With r2SCAN meta-GGA, we obtain for Mg3V2Al18 [Fd-3m] a share of sunlight that a flat surface absorbs of 30 %, a plasmonic quality −ε1/ε2 at 555 nm of 0.13, a reflectance at 555 nm of 67 %, a transmittance of daylight through a film 10 nm thick of 9 %, a contrast of the reflectance between polarisations at 555 nm of 0 points and a ratio of the second-greatest to the greatest of the three principal plasma energies of 1. With DFT-LDA, we obtain for MgZrIr2 [Fm-3m] a net magnetic moment of 0.00 μB/atom. Calculations on Mg2AuAl3 [P63/mmc] with r2SCAN meta-GGA yield a share of sunlight that a flat surface absorbs of 27 %, a plasmonic quality −ε1/ε2 at 250 nm of 1.95, a reflectance at 250 nm of 74 % and a transmittance of daylight through a film 10 nm thick of 13 %. With DFT (PBEsol), we obtain for LuRh2B2 [I4/mmm] (wavelength: 633, thickness: 10) a yellowness b* of 5, a chroma C* of 6, a share of sunlight that a flat surface absorbs of 41 %, a transmittance of daylight through a film 10 nm thick of 23 %, a width of the hyperbolic range of photon energy of 0.00 eV and a contrast of the reflectance between polarisations at 633 nm of 7 points. Calculations on Mo2C [P-31m] with DFT (PBEsol) yield a logarithmic mean energy of the phonons that couple of 22.9 meV, a London penetration depth without defects of 58 nm, a coherence length without defects of 27 nm, a spread of the superconducting gap over the Fermi surface of 33 % and a product of λ and the phonons' mean square energy of 968 meV². Calculations on Cs2AgScF6 [Fm-3m] with r2SCAN meta-GGA yield a static dielectric constant of 8.4. With r2SCAN+D4, we obtain for Hg2SbF7 [C2] a volume of 18.1 Å³/atom. With r2SCAN meta-GGA, we obtain for Bi2Al4O9 [Pbam] a density-of-states mass of the electrons of 0.64 mₑ, an electron mass in the lightest direction of 0.46 mₑ, an electron mass in the heaviest direction of 1.19 mₑ, an electrons' distance to the next band at their edge of 1.13 eV, a density-of-states mass of the holes of 2.86 mₑ and a hole mass in the lightest direction of 0.93 mₑ. Calculations on Pb2ZrSn4F16 [C2/c] with HSE06 hybrid DFT yield a computed band gap of 5.04 eV. With r2SCAN meta-GGA, we obtain for Ba3GaN3 [P63/m] a density of 5.43 g/cm³, an energy above competing phases of -19 meV/atom and a cohesive energy of 4.03 eV/atom. Calculations on LiTiIr2 [I4/mmm] with r2SCAN meta-GGA yield a formation energy of -0.67 eV/atom. With r2SCAN meta-GGA, we obtain for BaNi2Ge [Cmcm] a volume of 20.9 Å³/atom.